First-principles data

[PBE] Hf2ZrNbO8 in P-4m2, +1.5% uniaxial strain along [110], other dimensions held (remark: doubtful: the average over energy may be far from the value at the Fermi level itself, and can even change the other way): density of states within about 0.4 eV of the Fermi level = 0.259 states/eV per atom
[PET-MAD-S 1.6 (machine-learned potential)] orthorhombic TiVGe2 in Pmmm, no. 47: volume = 15.1 Å³ per atom
[SevenNet-0 (machine-learned potential)] CoCu3Al5 in P2/m: formation energy = -0.03 eV per atom
[vdW-DF-cx] In2AuAlSb4 in P-4m2: density of states within about 0.2 eV of the Fermi level = 0.426 states/eV per atom
[PBEsol] orthorhombic GeTiO4 in Pmmm, no. 47: calculated band gap = 1.42 eV
[PBEsol] orthorhombic LaAu in Cmcm, no. 63 (remark: without LO-TO splitting): highest zone-center phonon frequency = 123 cm⁻¹
[SevenNet-0+D3(BJ) (machine-learned potential)] trigonal Ga8Se7S in P3m1, no. 156, -3.6% biaxial strain in the (0001) plane: volume = 23.0 Å³ per atom
[PBE] monoclinic Zn5S3Se2 in Cm, no. 8, +3% uniaxial strain along [001], other dimensions held: mean electron effective mass = 0.13 electron masses